Calculations on GaIn₃Se₃S (P3m1) (-1.5% biaxial strain parallel to (0001)) with PBE+D3(BJ) yield an atomic volume of 26.8 Å^3/atom.
Calculations on Cr₂HF (P4̄m2) (pressurized to 6 GPa) with PBE (remark: not the ground state) yield an atomic volume of 9.5 Å^3/atom.
With LDA, we obtain for MnPtAgGa (F-43m) an atomic volume of 14.4 Å^3/atom.
With CHGNet 0.3.0+D3(BJ) (machine-learned potential), we obtain for 1T-hafnium diselenide an atomic volume of 23.9 Å^3/atom.